Calculated properties

* CF2 adsorbed on Ru(0001) bearing a monolayer H overlayer in fcc hollows, molecularly adsorbed at 0.99 per nm²: rev-vdW-DF2 (remark: not checked against measurements; at best metastable, as a reacted form is lower in r2SCAN+rVV10; a bond of the surface opens) adsorption energy (negative if bound) -1.49 eV
* gas-phase reaction Mo(CO)5(PH3) → Mo(CO)4(PH3) + CO: r²SCAN-D4//PBE0-D3(BJ) (remark: this method missed its lab check) bond dissociation enthalpy at 298 K 173.5 kJ/mol
* gas-phase ligand exchange Ru(EtCp)(dmpd) + AlH3 → RuH(EtCp) + AlH2(dmpd), dmpd: 2,4-dimethylpentadienyl: ωB97X-D3(BJ) reaction entropy at 298 K and 1 bar 70.9 J/(mol K), zero-point contribution to the reaction enthalpy -3.0 kJ/mol
* amorphous mixed oxide of indium, gallium and zinc in the atomic proportions 2:1:2, O atom (neighbours Zn at 2.01 Å (which has 4 O), In at 2.13 Å (4 O), In at 2.17 Å (5 O), Zn at 2.24 Å (5 O); 3.65 Å from the defect) at an O vacancy (charge +1; the missing O was bonded to 3 In; nearest metals In at 2.1 Å, In at 2.2 Å, In at 2.6 Å, In at 3.3 Å and Zn at 3.5 Å): r2SCAN (remark: not checked against measurements; a learned potential made the glass; this form is never the stable one in HSE06) isotropic ¹⁷O hyperfine coupling -30.6 MHz, principal ¹⁷O hyperfine value (smallest in size) -20.5 MHz, principal ¹⁷O hyperfine value (middle in size) -20.5 MHz, principal ¹⁷O hyperfine value (largest in size) -50.8 MHz
* amorphous Ga-Zn oxide (Ga:Zn = 2:1), O atom (bonded to 3 Ga; 2.54 Å from the defect) at interstitial H (charge +1; as a hydroxyl; nearest metals Ga at 2.4 Å, Zn at 2.5 Å, Zn at 2.5 Å, Ga at 2.7 Å and Ga at 2.8 Å): r2SCAN (remark: such values missed their lab check; a learned potential made the glass) quadrupole coupling C_Q of ¹⁷O 5.95 MHz, field-gradient asymmetry η 0.20
* HNMe2 adsorbed on Si(100)-(2×1), with one H on each dimer atom, molecularly adsorbed at 0.85 per nm²: CCSD(T)-corrected RPA+rSE//r²SCAN+rVV10 (remark: not checked against measurements) adsorption energy (negative if bound) -0.31 eV
* clean (110) surface of tungsten, surface W atom (bonded to 10 W, and to F of the adsorbate; 0.3 Å above the adsorbate-free surface's top heavy atom) beside reacted hexafluorobutadiene (split into 3 × F (on W) and C4F3 (on W)), surface concentration Γ = 0.88 nm⁻²: r²SCAN on r²SCAN+rVV10 geometries (remark: other products may be lower) Bader charge of W (ground state) 0.56 e, Bader charge of W (with the core hole, counting its charge) 0.03 e
* CHCHC(CHC)CHC adsorbed on Ni(111): optB88-vdW//rev-vdW-DF2 (remark: the same calculation in rev-vdW-DF2 missed its lab check) formation energy (against CH4(g) and H2(g)) 8.25 eV
* conversion of singlet octahedral [Zn(OH)(H2O)5]⁺ to singlet trigonal bipyramidal [Zn(OH)(H2O)4]⁺ in aqueous solution, water in the balanced reaction taken as liquid: r²SCAN-D4/SMD//B3LYP-D4 with no outer waters (remark: not checked against measurements) standard Gibbs energy change at 25 °C 0.1 kJ/mol
* reaction Ti(CH3)Cl3(g) + 13/2 [AlH(CH3)2]2(g) → Al3Ti(s) + 7 Al(CH3)3(g) + 3 Al(CH3)2Cl(g) + 13/2 H2(g): RPBE//rev-vdW-DF2 (remark: this method missed its lab check, putting depositions too far uphill) electronic reaction energy 1.98 eV, reaction free energy with each gas at 1 bar (200 °C) -4.55 eV, reaction free energy with each gas at 1 bar (300 °C) -5.81 eV, reaction free energy with each gas at 1 bar (400 °C) -7.06 eV
* gas-phase reaction CH3CH2SH + Si(OH)3(Si(OH)3) → SiH(OH)3 + Si(OH)3(SCH2CH3), second reactant: a molecular model of an oxygen vacancy, which is an Si-Si bond; surface modeled: silica: ωB97M-V//ωB97X-D3(BJ) (remark: not checked against measurements) activation enthalpy at 298 K (from separated reactants, singlet path) 162.6 kJ/mol
* As–O bond cleavage on electron attachment to gas-phase AsO giving O⁻ and neutral As: CCSD(T)//ωB97X-D3(BJ) (remark: not checked against measurements) thermochemical threshold energy at 0 K 3.44 eV
* AuCu3-type In3Sc (Pm-3m): PBEsol + Boltzmann transport with electron-phonon scattering (remark: the same calculation in r2SCAN missed its lab check) phonon-limited resistivity at 295 K 14.3 μΩ cm, electron mean free path at 295 K, as ρλ over the phonon-limited resistivity 7.55 nm
* hydroxylated hexagonal La2O3(0001), with 10.0 OH per nm², reaction HfCl4 → HfCl3* + Cl*, 1.20 nm² cell: rev-vdW-DF2//r²SCAN+rVV10 (remark: r2SCAN+rVV10 missed its lab check on barriers; other bonds change too; the slab has a lower form; the surface has many forms, and lower ones may exist) transition-state energy (relative to the separated reactants) -2.73 eV
* a rearranged form of amorphous Al2O3 with F, after adsorbing 7.2 HF per nm², 1.11 nm² cell: r²SCAN+rVV10 (remark: a rebuilt layer, which a real surface needn't reach; one patch of a glass that a learned potential made) mean Bader charge before the modification (lifted surface O bonded to 2 H of the added atoms) -1.71 e, mean Bader charge after the modification (lifted surface O bonded to 2 H of the added atoms) -1.26 e, mean length of the intact back bonds to Al before the modification (lifted surface O bonded to 2 H of the added atoms) 1.831 Å, mean length of the intact back bonds to Al after the modification (lifted surface O bonded to 2 H of the added atoms) 1.984 Å
* decomposition of surface-bound MoO(OH)I2 to surface-bound MoO2I2 and hydrogen adatom on Mo(111): RPBE//rev-vdW-DF2 (remark: the barrier may be far too high, as the path may not begin at the reactant's lowest pose) activation barrier from the adsorbed reactant 1.71 eV
* splitting of adsorbed SiCl3I into adsorbed SiCl2I and one chlorine adatom on the silicon-terminated (10-11) plane of hexagonal MoSi2: harmonic transition-state theory on rev-vdW-DF2 (remark: this method missed its lab check on barriers; the surface itself rearranges) log10 of the forward rate constant in s⁻¹ (200 °C) 4.0, log10 of the forward rate constant in s⁻¹ (300 °C) 5.5, log10 of the forward rate constant in s⁻¹ (400 °C) 6.6, log10 of the backward rate constant in s⁻¹ (300 °C, per site at unit coverages) -4.0, log10 of the reaction probability per collision from the gas (300 °C) -6.9
* FeF(CO)2 → Fe(CO)2 + F (gas phase): PBE0-D3(BJ)//ωB97X-D3(BJ) (remark: not checked against measurements; the double hybrid and the other functionals disagree; a ground state's spin is unsure) bond dissociation energy at 0 K 5.01 eV
* otherwise clean AlN(10-10), reaction Cl* + H* → HCl(g) (recombinative desorption) at two bonded surface atoms (Al-Cl and N-H), 1.23 nm² cell: RPBE//r²SCAN+rVV10 (remark: r2SCAN+rVV10 missed its lab check on barriers; no saddle was found) activation barrier 2.89 eV
* freestanding anatase-phase (I41/amd) TiO2 nanosheet with (112) faces and 6 cation layers, NH3 coverage of 1 per 29 Å² on each side: r²SCAN+rVV10 (remark: not checked against measurements) effective coordination number in cation layer 1 (counted from the surface, mean of both faces) 4.8, effective coordination number in cation layer 2 (counted from the surface, mean of both faces) 5.9, effective coordination number in cation layer 3 (counted from the surface, mean of both faces) 5.9
* nickel monoaluminide (NiAl) (Pm-3m), (110)[001] shear at a constant hydrostatic pressure of 8 GPa, other stress components relaxed, stress and strain relative to the hydrostatic state: r2SCAN (remark: past the first instability in r2SCAN) lowest phonon frequency (over a small supercell's wavevectors without the translations, negative if imaginary, at 21% shear strain) -1.56 THz
* bilayer of α-In2Se3-type Ga2S3 (fourfold side down) on α-In2Se3-type Ga2S3 (fourfold side up) sliding from AcBbA BcCaB to AcBbA CaAbC stacking, stacking listed bottom to top, anions in uppercase: r²SCAN+rVV10 (remark: not checked against measurements) lattice constant (fixed at the lone layer's) 3.593 Å, magnitude of the electrostatic potential step across a lone α-In2Se3-type Ga2S3 layer on this lattice 1.596 V, change in the electrostatic potential step (vacuum above minus below) 10.0 mV, switchable 2D polarization (half the magnitude of the change in the vertical dipole per area) 0.044 pC/m, interlayer binding energy 15.94 meV/Å², 2D elastic constant C11 of one layer 107.8 N/m
* a-Ga-Zn-O (cation ratio Ga:Zn = 1:5), O vacancy (charge +1; the missing O was bonded to 2 Ga and 1 Zn; nearest metals Ga at 1.6 Å, Zn at 1.8 Å, Ga at 2.1 Å, Zn at 3.4 Å and Zn at 3.4 Å): HSE06 (remark: not checked against measurements; a learned potential made the glass) energy relative to the mean of the two neighbouring charge states (positive if this form is never stable) 0.89 eV
* C2H6 adsorbed on the clean, buckled-dimer Ge(100)-p(2×2) surface, molecularly adsorbed at 0.78 per nm²: rev-vdW-DF2//r²SCAN+rVV10 (remark: the same calculation in r2SCAN+rVV10 missed its lab check) adsorption energy (negative if bound) -0.25 eV
* gas-phase ion-pair dissociation e⁻ + SiBr3I → SiBr3⁺ + I⁻ + e⁻: r²SCAN-D4//ωB97X-D3(BJ) (remark: not checked against measurements) thermochemical threshold energy at 0 K 7.52 eV
* Lu-doped wurtzite AlN with Lu on 16.7% of cation sites, (0001) film, in-plane biaxial strain -2%, a single quasi-random Al40Lu8N48 configuration: LDA (remark: the same calculation in HSE06 missed its lab check) computed band gap (counting any defect levels) 3.85 eV
* acid hydrolysis of the Si–O bond in the SiO2 cluster model Si(OSiH3)F2-OSiH3 by aqueous H3O⁺, associative attack at 1 molar etchant, with 3 more water molecules included explicitly: LC-ωPBE-D3(BJ)/SMD//B3LYP-D4 (remark: this method missed its lab check; the change with temperature is unreliable; probably too high, as the hydronium must stay beside the bond) log10 of the Eyring rate per bond in s⁻¹ (80 °C, 1 mol/L of etchant) -1.0, log10 of the Eyring rate per bond in s⁻¹ (160 °C, 1 mol/L of etchant) -0.5
* gas-phase dissociation YHEt2⁻ (rearranged) → YHEt⁻ + C2H5: ωB97M-V//ωB97X-D3(BJ) (remark: not checked against measurements) dissociation energy at 0 K 2.43 eV
* YAG (yttrium aluminium garnet) (Ia-3d), substitutional nitrogen impurity at the oxygen site: HSE06 (remark: not checked against measurements) zero phonon line (electron capture at charge 0) 3.56 eV, relaxation energy (electron capture at charge 0) 1.24 eV, mean phonon energy (electron capture at charge 0) 68 meV, lower bound on the Huang Rhys factor (electron capture at charge 0) 18.2, classical barrier to nonradiative capture (electron capture at charge 0) 1.09 eV, emission peak if radiative (electron capture at charge 0) 2.32 eV
* CuAl2 (I4/mcm), F-O pair (interstitial F and interstitial O), θ phase structure, 96-site supercell, 2.94 Å apart, sharing no host neighbours, F beside 2 Al, O beside 4 Al: r2SCAN (remark: not checked against measurements) binding energy (positive if they attract) 0.326 eV
* gas-phase reaction TaHCl4 → TaHCl3 + Cl: ωB97M(2)//PBE0-D3(BJ) bond dissociation enthalpy at 298 K 386.5 kJ/mol
* one Cr atom on free-standing pristine monolayer 1T-PtSe2: HSE06+rVV10 on r²SCAN+rVV10 geometries (remark: not checked against measurements; may not be converged; assumes that the spin changes freely) barrier to pass through the sheet from its deepest site 1.55 eV